Ga8Te2Se3S3 (P3m1) / PBE+D3(BJ) / formation enthalpy -0.52 eV per atom
Al<sub>4</sub>AsP<sub>3</sub>O<sub>16</sub> (I-4) / MACE-MPA-0 (machine-learned potential) / formation enthalpy -2.67 eV per atom
Hf3TiS8 (P2/m), sheet, 1 layer / PBE+D3(BJ) / formation enthalpy -1.53 eV per atom
BiInSe3 (R3m), sheet, 1 layer / PET-OMAD-S+D3(BJ) (machine-learned potential) / formation enthalpy -0.32 eV per atom
ZrNbC<sub>2</sub> (R-3m) / PBEsol / formation enthalpy -0.81 eV per atom
TaTiHf4Nb2Si8 (Cmmm) / PBE (remark: doubtful: it includes the strain energy of another functional's geometry) / formation enthalpy -0.39 eV per atom
α-SnSe (Pnma), sheet, 1 layer / r²SCAN (remark: doubtful: it includes the strain energy of another functional's geometry) / formation enthalpy -0.36 eV per atom
α-GeSe (Pnma) / rev-vdW-DF2 / formation enthalpy -0.25 eV per atom [lab value: formation enthalpy = -50.3 kJ/mol, or -0.26066 eV/atom (298.15 K)]